At the DFT-r2SCAN level, Ni3Al in I4/mmm shows a density of 7.665 g/cm³, a mean distance to the nearest neighbour of 2.467 Å, a lattice constant a of 3.626 Å, a lattice constant c of 6.692 Å and a shortest distance from Ni to another atom of 2.467 Å. In experiments on Ni3Al (Pm-3m), the density is 7.5 g/cm³.
According to rVV10, Se5TaTe3W3 in P3m1 has a density of 8.825 g/cm³, a mean distance to the nearest neighbour of 2.649 Å, a lattice constant a of 3.495 Å, a lattice constant c of 26.86 Å and a mean distance from the Ta site to its 6 nearest neighbours of 2.715 Å.
At the DFT-r2SCAN level, FeTa5 in Cmmm (opposite spins on successive (010) layers) shows a density of 15.74 g/cm³ and a mean distance to the nearest neighbour of 2.731 Å.
At the DFT-r2SCAN level, AlCuPd2 in Fm-3m shows a density of 9.260 g/cm³, a mean distance to the nearest neighbour of 2.605 Å, a lattice constant a of 6.015 Å and a mean distance from the Al site to its 8 nearest neighbours of 2.605 Å.
According to DFT-PBEsol, As4Lu3Zr in Cmmm has a density of 8.924 g/cm³, a mean distance to the nearest neighbour of 2.757 Å, a lattice constant a of 7.855 Å, a lattice constant b of 11.09 Å, a lattice constant c of 3.913 Å and a mean distance from the Lu site to its 6 nearest neighbours of 2.782 Å.
According to DFT-r2SCAN, ordered Sn0.5Ge0.5O2 in Cm has a density of 5.690 g/cm³, a mean distance to the nearest neighbour of 1.865 Å, a lattice constant a of 12.22 Å, a lattice constant b of 3.845 Å, a lattice constant c of 6.606 Å and a β of the conventional cell of 106.3 °.
According to DFT-r2SCAN, AlAsPSb in I4_1md has a density of 5.198 g/cm³, a mean distance to the nearest neighbour of 2.619 Å, a lattice constant a of 5.473 Å, a lattice constant c of 10.86 Å and a mean distance from the Sb site to its 5 nearest neighbours of 2.740 Å.
According to DFT-r2SCAN, C4TaW2Zr in C2/m has a density of 12.82 g/cm³.
At the DFT-PBEsol level, CuF5Zn in C2/m shows a density of 4.466 g/cm³, a mean distance to the nearest neighbour of 1.875 Å, a lattice constant a of 9.337 Å, a lattice constant b of 3.685 Å, a lattice constant c of 6.157 Å and a β of the conventional cell of 128.2 °.
At the DFT-r2SCAN level, CoNb2W in R-3m shows a density of 11.08 g/cm³, a mean distance to the nearest neighbour of 2.756 Å, a lattice constant a of 2.790 Å, a lattice constant c of 28.60 Å and a mean distance from the Nb site to its 12 nearest neighbours of 2.834 Å.
According to r2SCAN+rVV10, CTe2 in Pa-3 has a density of 7.225 g/cm³, a mean distance to the nearest neighbour of 2.571 Å, a lattice constant a of 6.263 Å and a shortest distance from Te to another atom of 2.571 Å.
According to DFT-HSE06, Ca2O2Se2Zr in I4/mmm has a density of 4.477 g/cm³, a mean distance to the nearest neighbour of 2.484 Å, a lattice constant a of 4.129 Å, a lattice constant c of 15.72 Å and a mean distance from the Ca site to its 9 nearest neighbours of 2.967 Å.
At the DFT-r2SCAN level, AgCa2MoO6 in C2/m shows a density of 4.845 g/cm³, a mean distance to the nearest neighbour of 2.008 Å, a lattice constant a of 10.06 Å, a lattice constant b of 5.464 Å, a lattice constant c of 5.384 Å and a β of the conventional cell of 118.3 °.
According to DFT-r2SCAN, ordered GeS0.25Se0.5Te0.25 in I-4m2 has a density of 5.549 g/cm³, a mean distance to the nearest neighbour of 2.757 Å, a lattice constant a of 5.674 Å, a lattice constant c of 11.30 Å and a mean distance from the Ge site to its 6 nearest neighbours of 2.834 Å.
According to DFT-r2SCAN, Cd5S2Se3 in I4/mmm has a density of 6.501 g/cm³, a mean distance to the nearest neighbour of 2.736 Å, a lattice constant a of 3.970 Å, a lattice constant c of 27.98 Å and a mean distance from the Cd site to its 6 nearest neighbours of 2.804 Å.
According to DFT-PBEsol, AuRh2 in P-3m1 has a density of 15.19 g/cm³, a mean distance to the nearest neighbour of 2.656 Å, a lattice constant a of 2.746 Å, a lattice constant c of 6.745 Å and a mean distance from the Au site to its 12 nearest neighbours of 2.784 Å.
At the HSE06+D3 level, S4SeTi in P2/m shows a density of 3.454 g/cm³, a mean distance to the nearest neighbour of 2.421 Å, a lattice constant a of 5.850 Å, a lattice constant b of 3.447 Å, a lattice constant c of 6.081 Å and a β of the conventional cell of 90.67 °.
At the DFT-r2SCAN level, IrRbS2 in P6_3/mmc shows a density of 6.738 g/cm³, a mean distance to the nearest neighbour of 2.619 Å, a lattice constant a of 3.726 Å, a lattice constant c of 14.01 Å and a mean distance from the Rb site to its 6 nearest neighbours of 3.220 Å.
At the DFT-r2SCAN level, AlNb4Mo5 in P4/mmm shows a density of 8.857 g/cm³, a mean distance to the nearest neighbour of 2.765 Å, a lattice constant a of 3.271 Å, a lattice constant c of 15.39 Å and a mean distance from the Al site to its 8 nearest neighbours of 2.671 Å.
According to DFT-PBEsol, Ge2Pd6Si in P-62m has a density of 10.40 g/cm³, a mean distance to the nearest neighbour of 2.489 Å, a lattice constant a of 6.604 Å, a lattice constant c of 3.432 Å and a mean distance from the Pd site to its first shell of neighbours of 2.806 Å.
According to DFT-r2SCAN, Cu7Rh in P-6m2 has a density of 8.719 g/cm³, a mean distance to the nearest neighbour of 2.362 Å, a lattice constant a of 4.067 Å, a lattice constant c of 7.284 Å and a mean distance from the Rh site to its 11 nearest neighbours of 2.537 Å.
According to DFT-r2SCAN, HfTi2MoC2N2 in C2 (C2 order) has a density of 8.354 g/cm³, a mean distance to the nearest neighbour of 2.129 Å, a lattice constant a of 6.166 Å, a lattice constant b of 8.816 Å, a lattice constant c of 6.175 Å and a β of the conventional cell of 90.47 °.
At the DFT-r2SCAN level, C5Ta4W in R3m shows a density of 12.09 g/cm³, a mean distance to the nearest neighbour of 2.077 Å, a lattice constant a of 3.590 Å, a lattice constant c of 35.72 Å and a mean distance from the Ta site to its 4 nearest neighbours of 2.109 Å.
At the rVV10 level, TiS2 in P42/nmc shows a density of 2.531 g/cm³, a mean distance to the nearest neighbour of 2.291 Å, a lattice constant a of 3.668 Å, a lattice constant c of 10.93 Å and a mean distance from the Ti site to its 4 nearest neighbours of 2.291 Å. Measurements on TiS2 (P-3m1) find a density of 3.21 g/cm³ (polycrystal).